First-principles data

PBEsol on r²SCAN+rVV10 geometries predicts that a wurtzite-phase Al<sub>0.67</sub>Sc<sub>0.33</sub>N (0001) layer between two grounded Ir-terminated IrAl (001) contacts (8 cation planes thick, ordered alloy with zigzag chains of the rarer cation, CsCl-type IrAl strained to fit the film, abrupt single-domain model, polarized from bottom to top, with one N moved from the film's outermost layer into the electrode at the bottom interface, one per 83 Å², neutral cell) (remark: not checked against measurements; the electrode is strained by up to 5.7%) has a total-energy change for uptake of that nitrogen atom by the electrode of 3.06 eV.